Calculations on tungsten-doped 2H-MoTe2 (P63/mmc) at a doping level of 5.4×10²⁰ atoms/cm³ (4.17% Mo-site substitution) (ordered uncharged dopants in a bulk layered crystal, r2SCAN+rVV10-optimized lattice of the undoped material, spin-orbit effects ignored) with HSE06 on r2SCAN+rVV10 geometries (remark: not checked against measurements) yield a band velocity relative to the undoped band's (corrected for the array's band folding, conduction band, at the level that one electron per dopant would reach) of 1, a spectral weight kept by the unfolded band (conduction band, at the level that one electron per dopant would reach) of 99 %, a share of the band on W (conduction band, at the level that one electron per dopant would reach) of 1.8 % and a share of the band on the replaced atom before doping (conduction band, at the level that one electron per dopant would reach) of 3.1 %.
Calculations on a Zn atom (bonded to 4 O; 3.67 Å from the defect) at an O vacancy with one H 2.2 Å away (charge -1; as H on metal; the missing O was bonded to 1 In and 3 Zn; the metals nearest to the vacant site are Zn at 1.5 Å, In at 1.9 Å, Zn at 2.4 Å, Zn at 2.5 Å and Zn at 3.7 Å) in amorphous indium gallium zinc oxide with an atomic ratio of In:Ga:Zn = 2:1:2 with DFT (r2SCAN) (remark: such values missed their lab check; a learned potential made the glass; metals trap two of the electrons, and in HSE06 such forms are almost never as stable as charge +1) yield a quadrupole coupling C_Q of ⁶⁷Zn of -22.3 MHz and a field-gradient asymmetry η of 0.72.
Calculations on Al_Pd antisite paired with an Pd interstitial in PdAl (P2_13) (lowest-energy structure identified) with PBEsol + dilute-defect thermodynamics with r2SCAN vibrations (remark: not checked against measurements) yield a log10 of the equilibrium concentration per lattice site at 400 °C (stoichiometric crystal) of -25.7, a log10 of the equilibrium concentration per lattice site at 400 °C (0.2 at.% excess Al) of -21.5 and a log10 of the equilibrium concentration per lattice site at 400 °C (0.2 at.% excess Pd) of -29.8.
With RPBE//rev-vdW-DF2, we obtain for the reaction RuCp2* → Ru(Cp)* + (Cp)* on Al-terminated RuAl(100) precovered with 5.0 C2H5 per nm² (slab area 1.61 × 10⁻¹⁴ cm² per cell) (remark: a lower path may have been missed; DFT didn't follow the whole path) an energy of the transition state relative to the gas-phase reactant of 4.80 eV.
Calculations on SiO2/Si(001) interface with a nearby oxygen vacancy (5.9 Å into the amorphous SiO2 from interface 1, total charge 0, reaction: Si-Si + a free H atom → Si• + H-Si, or a bridge of H) with DFT (r2SCAN) (remark: one path at one site in one model; not checked against measurements) yield a reaction energy (final less initial state) of -0.86 eV.
Calculations on a substitutional yttrium impurity at the aluminum site in wurtzite aluminium nitride (P6_3mc) (charge +1, spin 1/2, about Cs symmetry, nucleus: Al with 4 N at 1.87 to 1.90 Å, 4.53 Å from the atom with the most spin, mean of 2 alike) with r2SCAN on HSE06 geometries (remark: the isotropic part lacks core polarization) yield an isotropic ²⁷Al hyperfine coupling a of 0.39 MHz and an axial ²⁷Al hyperfine coupling b (A∥ = a + 2b) of 1.84 MHz.
With hybrid DFT (HSE06), we obtain for a substitutional fluorine impurity at the oxygen site paired with a substitutional hafnium impurity at the silicon site in alpha-quartz silicon(IV) oxide (charge 0, spin 1/2, about C1 symmetry, nucleus: O with 2 Si at 1.62 Å, 1.62 Å from the atom with the most spin, the lower in isotropic coupling's size of 2 such) (remark: this charge is never the stable one) a net p spin on the atom (in its PAW sphere) of 0.017 electrons.
Calculations on a substitutional gallium impurity at the silicon site paired with a substitutional phosphorus impurity at the carbon site in 4H-carborundum (most stable geometry for each charge state) with DFT (r2SCAN) (remark: not checked against measurements) yield a lowest principal value of the elastic dipole (positive if it expands the crystal) (charge 0) of 20.3 eV, a middle principal value of the elastic dipole (positive if it expands the crystal) (charge 0) of 22.8 eV and a highest principal value of the elastic dipole (positive if it expands the crystal) (charge 0) of 22.9 eV.
Calculations on Si on Hf's site next to Sn on Hf's site in monoclinic HfO2 (P21/c) (in its lowest form at each charge) with hybrid DFT (HSE06) (remark: not checked against measurements) yield a relaxation volume (charge -2, Fermi level at the valence band top) of 13.2 Å³, a relaxation volume (charge -2, Fermi level at the conduction band bottom) of 13.1 Å³, a slope of the formation energy with tensile biaxial strain in the (001) plane (charge -2, Fermi level at the valence band top) of -219 meV/% and a slope of the formation energy with tensile strain under uniaxial stress along [100] (charge -2, Fermi level at the valence band top) of -221 meV/%.
With rev-vdW-DF2 on r2SCAN+rVV10 geometries, we obtain for the reaction Ta-O + H2S → Ta-SH + H-O of one molecule with one Ta-O bond in non-crystalline Ta2O5 (a single typical 1.9 Å bond between the attacked Ta (bound to 6 O) and the leaving O (bound to 2 Ta, bond angle 141°)) (remark: not checked against measurements; a learned potential made the glass; other bonds change too; the search is unsure in glasses with a metal) an energy of the molecule beside the bond before it reacts (relative to the free gas and the empty glass) of 1.79 eV.
Calculations on the reaction Si2Cl6(g) → SiCl3* + SiCl3* (dissociative adsorption; SiCl3 goes to the Ge rest atom and SiCl3 to the Ge adatom) at an adatom and the nearest rest atom (bare Ge and bare Ge) on clean Ge(111)-2×2 with adatoms (1.66 nm² cell) with RPBE//r2SCAN+rVV10 (remark: not checked against measurements) yield an adsorption energy before reaction (negative if bound) of 0.28 eV and a reaction energy (from the separated reactants to the product) of -0.46 eV.
With PBE0-D3(BJ)//ωB97X-D3(BJ), we obtain for the gas-phase abstraction Al(CH3CH(CH3)O)(CH3)2 + CF3 → Al(CH3CH(CH3)O)(CH2)(CH3) + CHF3 (remark: the same calculation in ωB97M-V missed its lab check on activation energies) an activation enthalpy at 298 K (from separated reactants, doublet path) of 19.3 kJ/mol.
With DFT-PBEsol, we obtain for a substitutional phosphorus impurity at the tantalum site in rock-salt tantalum(IV) carbide (Fm-3m) (remark: not checked against measurements) a change in formation energy at a hydrostatic volume change of -1.5% of -110 meV, a change in formation energy at a hydrostatic volume change of +1.5% of 97 meV, a change in formation energy at -2% biaxial strain in the (001) plane of -312 meV, a change in formation energy at +2% biaxial strain in the (001) plane of 177 meV, a change in formation energy at -1% strain under uniaxial stress along [100] of -57 meV and a change in formation energy at +1% strain under uniaxial stress along [100] of 42 meV.
With r2SCAN+rVV10, we obtain for the reaction PH3(g) → PH2* + H* (dissociative adsorption) at two top atoms that face each other across a trough (bare Si and bare Si) on otherwise H-covered Si(110) (1.25 nm² cell) a zero-point correction to the adsorption energy before reaction of 0.09 eV and a zero-point correction to the reaction energy (from the separated reactants to the product) of 0.06 eV.
Calculations on CH2CCH* dissociation into CH2C* and CH* on Pt(111) with optB88-vdW//rev-vdW-DF2 (remark: the same calculation in rev-vdW-DF2 missed its lab check; the barrier may be far too high, as the top wasn't joined to the reactant; no saddle, as the path falls straight to the products) yield an energy of the proposed path's top above the adsorbed reactant of 1.13 eV.
Calculations on an O dangling bond (backed by one Si) with added H near the interface of amorphous SiO2 on monolayer MoS2 (within non-crystalline SiO2, 2.4 Å from interface no. 2) with r2SCAN+rVV10 (remark: one site in one model; this method missed its lab check) yield a O-H bond length (charge state 0) of 0.960 Å, a harmonic O-H stretch wavenumber (charge state 0) of 3864 cm-1, an anharmonic O-H stretch wavenumber (charge state 0) of 3702 cm-1, a harmonic O-D stretch wavenumber (charge state 0) of 2813 cm-1 and an anharmonic O-D stretch wavenumber (charge state 0) of 2726 cm-1.
With rev-vdW-DF2, we obtain for an ordered monolayer of the phosphonic acid C4H11O3P (R-PO(OH)2 → RPO3H* + H*, R = butyl, H* on a surface anion) on bare tetragonal SrTiO3(001), TiO2-ended (3-molecule cell, 4.95 molecules/nm²) (remark: this kind of calculation missed its lab check; such tilts were far too large; a proton has passed between the heads, so the equation gives their average form) a mean tilt of the tails from the surface normal of 29 degrees.
Calculations on B diffusion along the coincidence interface between Mo (110) and the Ti-terminated (111) face of TiN (commensurate 14:13 interface supercell, rotated 0.8°, TiN strained 0.2%/-2.7%) with DFT-PBEsol (remark: the same calculation in r2SCAN missed its lab check; an idealized interface) yield a segregation energy from its most stable site in bulk Mo (negative if bound) of -1.87 eV.
Calculations on an extra Ge atom in amorphous Ta2O5 (charge +4, Fermi level at mid-gap, mean over cells' lowest sites) with HSE06 on r2SCAN geometries (remark: not checked against measurements; a learned potential made the glass) yield a solution energy (against a free Ge atom) of -5.82 eV.
Calculations on a Ga atom (bonded to 6 O at 1.91 to 2.30 Å) in amorphous Ga2O3 (a-Ga2O3) (pristine, quenched model 7) with r2SCAN with semicore states (remark: such values missed their lab check; a learned potential made the glass; the sign means little, as η is near 1) yield a quadrupole coupling C_Q of ⁷¹Ga of 12.7 MHz.
Calculations on a substitutional iridium impurity at the zinc site in wurtzite zinc monoxide (P6_3mc) (charge +2, spin 1/2, about Cs symmetry, nucleus: O with 4 Zn at 1.94 to 1.98 Å, 5.05 Å from the atom with the most spin, mean of 2 alike) with DD-PBE0 on HSE06 geometries (remark: sensitive to the k-mesh; rough, as it's sensitive to the k-mesh) yield an isotropic ¹⁷O hyperfine coupling a of -2.80 MHz and an axial ¹⁷O hyperfine coupling b (A∥ = a + 2b) of -0.91 MHz.
Calculations on Al-terminated Al3Ti(110) with 17.1 H per nm² preadsorbed plus a further adsorbed H atom (slab area 1.4 × 10⁻¹⁴ cm² per cell) with optB88-vdW//rev-vdW-DF2 (remark: the same calculation in rev-vdW-DF2 missed its lab check on clean surfaces; the search may have missed a lower arrangement of the layer) yield a formation energy (against H2(g)) of -0.03 eV and a change in adsorption energy from the clean surface (positive if weaker) of 0.10 eV.
With TASK, we obtain for a (V_N + 2F) defect near the interface of HfO2 with the GaN(0001) substrate (depth 1.5 Å in the GaN, Ga-polar (0001) face against HfO2, interface 1) (remark: one site in one model; one charge is only metastable; includes a wider rearrangement of the stack; the same calculation in HSE06 missed its lab check) a transition level above valence band of GaN (+1/0) of 3.75 eV.
Calculations on 2H-MoSe2 (P63/mmc) with Mn on 4.17% of the Mo sites (6.7×10²⁰ cm⁻³) (bulk layered crystal, periodic array of neutral dopants, at the undoped r2SCAN+rVV10 lattice, site symmetry mm2, no spin-orbit coupling) with r2SCAN on r2SCAN+rVV10 geometries (remark: not checked against measurements; another form is close in energy, and other methods may prefer it) yield a shift of the conduction band edge on doping (aligned at the host's cores) of 0.021 eV, a spectral weight kept by the conduction band edge of 70 %, a share of the conduction band edge on Mn of 0.7 % and a spin splitting of the conduction band edge (minority minus majority) of -0.055 eV.